First-principles data

GeSc2Te4 (Fmmm) by PBE0 (remark: doubtful: it includes the strain energy of another functional's geometry) -> configurational energy (I-4m2 ordering taken as zero) 37.44 meV atom⁻¹